Simulation summary

With DD-RSH-CAM, we obtain for scheelite zirconium germanate an onset energy of strong light absorption (abs. coeff. 10/μm) of 7.338 eV, a power reflection coefficient at 589 nm of 10.38 %, a 589 nm refractive index of 1.951, a k at 589 nm of 0.000, a 193 nm refractive index of 2.269 and a k at 193 nm of 0.000. Calculations on Al2 Cl2 S1 Se1 (space group Pm) with GW (G0W0 from HSE06) yield an onset energy of strong light absorption (abs. coeff. 10/μm) of 6.499 eV, a power reflection coefficient at 589 nm of 9.824 %, a 589 nm refractive index of 1.913, a k at 589 nm of 0.000, a 193 nm refractive index of 2.564 and a k at 193 nm of 0.121. Calculations on aluminum arsenide (space group P4_2/mnm) with PBEsol+D3(BJ) yield an onset energy of strong light absorption (abs. coeff. 10/μm) of 2.627 eV, a power reflection coefficient at 589 nm of 32.76 %, a 589 nm refractive index of 3.677, a k at 589 nm of 0.035, a 193 nm refractive index of 1.205 and a k at 193 nm of 2.713. In experiments on AlAs (F-43m), the refractive index is 3 (at 827 nm, at about 1.5 eV). Calculations on montroydite (HgO) (space group Pnma) with r2SCAN+D4 yield an onset energy of strong light absorption (abs. coeff. 10/μm) of 2.829 eV, a power reflection coefficient at 589 nm of 21.77 %, a 589 nm refractive index of 2.727, a k at 589 nm of 0.229, a 193 nm refractive index of 1.805 and a k at 193 nm of 1.060. Experimentally, it has a refractive index of 2.5 (293 K). With WC, we obtain for Ag2 S1 Se1 Tl2 (space group P4mm) (1/1 superlattice) an onset energy of strong light absorption (abs. coeff. 10/μm) of 0.975 eV, a power reflection coefficient at 589 nm of 39.80 %, a 589 nm refractive index of 3.812, a k at 589 nm of 1.474, a 193 nm refractive index of 1.315 and a k at 193 nm of 2.095. With PBEsol, we obtain for Al1 Ga1 N4 Sc2 (space group Pm) (3/3 superlattice) an onset energy of strong light absorption (abs. coeff. 10/μm) of 3.708 eV, a power reflection coefficient at 589 nm of 21.32 %, a 589 nm refractive index of 2.716, a k at 589 nm of 0.000, a 193 nm refractive index of 2.220 and a k at 193 nm of 1.929. Calculations on ScInN2 (space group Cmmm) (1 + 1 superlattice) with HSE06 yield an onset energy of strong light absorption (abs. coeff. 10/μm) of 4.204 eV, a power reflection coefficient at 589 nm of 16.13 %, a 589 nm refractive index of 2.342, a k at 589 nm of 0.000, a 193 nm refractive index of 2.736 and a k at 193 nm of 1.478.